Calculated properties

formula, system, theory, remark, "C–N bond length, the shortest bond of the C atom [Å]", net atomic charge of C from Bader analysis [e]
C_i in a supercell of a-HfO₂ between TiN(001) electrode slabs with an added 5.2 O per nm², "in the electrode's outer plane at interface 1, 8.6×10¹³ per cm²", r2SCAN, one site in one model; includes another atom's leaving its site, 1.32, -0.45